{"compound": "MgMo3S4", "space_group": "P-1", "method": "r2SCAN", "crystal density [g/cm3]": 5.15, "energy relative to competing phases [meV atom⁻¹]": -16, "cohesive energy Ec [eV/atom]": 4.79}
{"compound": "TbSc2", "space_group": "R-3m", "method": "r2SCAN", "crystal density [g/cm3]": 5.06, "Fermi-level density of states [per eV per atom]": 0.83}
{"compound": "CdCl3Li", "space_group": "C2/m", "method": "r2SCAN", "crystal density [g/cm3]": 3.31, "energy relative to competing phases [meV atom⁻¹]": 27, "cohesive energy Ec [eV/atom]": 2.94}
{"compound": "L10 MnGa", "space_group": "P4/mmm", "method": "r2SCAN", "crystal density [g/cm3]": 7.33, "cohesive energy Ec [eV/atom]": 3.27, "Fermi-level density of states [per eV per atom]": 0.331}
{"compound": "Na4O3Zn", "space_group": "Cc", "system": "spin-restricted", "method": "r2SCAN+U", "crystal density [g/cm3]": 2.91}
{"compound": "FeGa2Mn", "space_group": "Pmmm", "method": "r2SCAN", "crystal density [g/cm3]": 7.72, "energy relative to competing phases [meV atom⁻¹]": 14, "cohesive energy Ec [eV/atom]": 3.56, "Fermi-level density of states [per eV per atom]": 0.28}
{"compound": "CrO5P", "space_group": "Pnma", "method": "r2SCAN+U+rVV10", "crystal density [g/cm3]": 3.35, "energy relative to competing phases [meV atom⁻¹]": 48}
{"compound": "Fe3Hf2Si", "space_group": "P6_3/mmc", "method": "r2SCAN", "crystal density [g/cm3]": 10.80, "energy relative to competing phases [meV atom⁻¹]": -13, "cohesive energy Ec [eV/atom]": 5.71, "Fermi-level density of states [per eV per atom]": 0.35}
{"compound": "Zr2TiN3", "space_group": "Immm", "method": "r2SCAN", "crystal density [g/cm3]": 6.68, "energy relative to competing phases [meV atom⁻¹]": 63, "cohesive energy Ec [eV/atom]": 6.96, "Fermi-level density of states [per eV per atom]": 0.38}
{"compound": "H10Mg3Sr2", "space_group": "C2/m", "method": "r2SCAN", "crystal density [g/cm3]": 2.50, "energy relative to competing phases [meV atom⁻¹]": 1, "cohesive energy Ec [eV/atom]": 2.58}
{"compound": "BiInLi2", "space_group": "Fm-3m", "method": "r2SCAN+rVV10", "crystal density [g/cm3]": 6.46, "energy relative to competing phases [meV atom⁻¹]": 33, "cohesive energy Ec [eV/atom]": 2.50, "Fermi-level density of states [per eV per atom]": 0.05}
{"compound": "CsMo6Te7", "space_group": "R-3", "method": "r2SCAN", "crystal density [g/cm3]": 6.57, "energy relative to competing phases [meV atom⁻¹]": -1, "cohesive energy Ec [eV/atom]": 4.07, "Fermi-level density of states [per eV per atom]": 0.31}
{"compound": "tetragonal spinel iron(II) chromite", "method": "r2SCAN+U", "crystal density [g/cm3]": 5.02, "energy relative to competing phases [meV atom⁻¹]": -50, "lab value": "FeCr2O4 (Fd-3m): density = 5000 kg/m³, or 5 g/cm³"}
{"compound": "titanium monophosphide", "space_group": "I4_1md", "method": "r2SCAN", "crystal density [g/cm3]": 4.19, "cohesive energy Ec [eV/atom]": 5.16, "Fermi-level density of states [per eV per atom]": 0.603, "lab value": "TiP (P63/mmc): density = 4.08 g/cm³ (crystal or theoretical maximum density)"}
{"compound": "Ba2O3Pd", "space_group": "Immm", "method": "r2SCAN", "crystal density [g/cm3]": 6.78, "energy relative to competing phases [meV atom⁻¹]": -59, "cohesive energy Ec [eV/atom]": 4.98}
{"compound": "CrGeO6Sb", "space_group": "P-42_1m", "method": "r2SCAN+U", "crystal density [g/cm3]": 6.07, "energy relative to competing phases [meV atom⁻¹]": 72}
{"compound": "NPdV2", "space_group": "P6_3/mmc", "method": "r2SCAN", "crystal density [g/cm3]": 8.01, "energy relative to competing phases [meV atom⁻¹]": 61, "cohesive energy Ec [eV/atom]": 5.36, "Fermi-level density of states [per eV per atom]": 0.64}
{"compound": "SrAg3Si", "space_group": "P4/nmm", "method": "r2SCAN", "crystal density [g/cm3]": 6.72, "energy relative to competing phases [meV atom⁻¹]": 53, "cohesive energy Ec [eV/atom]": 3.25, "Fermi-level density of states [per eV per atom]": 0.48}
{"compound": "iron(II) aluminate", "space_group": "Imma", "method": "r2SCAN+U", "crystal density [g/cm3]": 4.29, "energy relative to competing phases [meV atom⁻¹]": 73, "lab value": "FeAl2O4 (spinel, Fd-3m): density = 4.256 g/cm³ (X-ray)"}
{"compound": "C2CaCo", "space_group": "Amm2", "method": "r2SCAN", "crystal density [g/cm3]": 4.06, "energy relative to competing phases [meV atom⁻¹]": 57, "cohesive energy Ec [eV/atom]": 5.63, "Fermi-level density of states [per eV per atom]": 0.12}
{"compound": "Nb6Mo5Ir", "space_group": "Immm", "method": "r2SCAN", "crystal density [g/cm3]": 10.27, "energy relative to competing phases [meV atom⁻¹]": -1, "cohesive energy Ec [eV/atom]": 6.40, "Fermi-level density of states [per eV per atom]": 0.53}
{"compound": "GdPdZn", "space_group": "Pnma", "method": "r2SCAN", "crystal density [g/cm3]": 9.22, "energy relative to competing phases [meV atom⁻¹]": -45, "cohesive energy Ec [eV/atom]": 3.92, "Fermi-level density of states [per eV per atom]": 0.60}
{"compound": "double perovskite Ba2MnMoO6", "method": "r2SCAN+U", "crystal density [g/cm3]": 6.28, "energy relative to competing phases [meV atom⁻¹]": -37}
{"compound": "monoclinic iron germanide", "method": "r2SCAN", "crystal density [g/cm3]": 7.52, "energy relative to competing phases [meV atom⁻¹]": 79, "cohesive energy Ec [eV/atom]": 4.24, "Fermi-level density of states [per eV per atom]": 0.45}
{"compound": "Cl6Li2Sn", "space_group": "P-31m", "method": "r2SCAN+rVV10", "crystal density [g/cm3]": 3.03, "energy relative to competing phases [meV atom⁻¹]": 60, "cohesive energy Ec [eV/atom]": 3.21}
{"compound": "FePd12Sn3", "space_group": "P4/mmm", "method": "r2SCAN", "crystal density [g/cm3]": 11.22, "energy relative to competing phases [meV atom⁻¹]": 14, "cohesive energy Ec [eV/atom]": 4.38, "Fermi-level density of states [per eV per atom]": 0.42}
{"compound": "AgCr3O8", "space_group": "C2/m", "method": "r2SCAN+U", "crystal density [g/cm3]": 4.07, "energy relative to competing phases [meV atom⁻¹]": -15}
{"compound": "rubidium tetrafluoroaluminate", "space_group": "P4/mbm", "method": "r2SCAN", "crystal density [g/cm3]": 3.81, "energy relative to competing phases [meV atom⁻¹]": -19, "cohesive energy Ec [eV/atom]": 4.96}
{"compound": "lithium gallium oxide", "space_group": "Pna2_1", "method": "r2SCAN", "crystal density [g/cm3]": 4.21, "energy relative to competing phases [meV atom⁻¹]": -87, "cohesive energy Ec [eV/atom]": 4.74, "lab value": "density = 4.19 g/cm³ (orthorhombic, class 2mm)"}
{"compound": "Cd2OTe", "space_group": "I-42d", "method": "r2SCAN", "crystal density [g/cm3]": 6.43, "energy relative to competing phases [meV atom⁻¹]": 125, "cohesive energy Ec [eV/atom]": 2.60}
{"compound": "Al2SiTe", "space_group": "I-42d", "method": "r2SCAN+rVV10", "crystal density [g/cm3]": 3.32, "energy relative to competing phases [meV atom⁻¹]": 41, "cohesive energy Ec [eV/atom]": 3.88}
{"compound": "antiperovskite CCo3Sn", "method": "r2SCAN", "crystal density [g/cm3]": 9.13, "energy relative to competing phases [meV atom⁻¹]": 148, "cohesive energy Ec [eV/atom]": 4.86, "Fermi-level density of states [per eV per atom]": 0.33}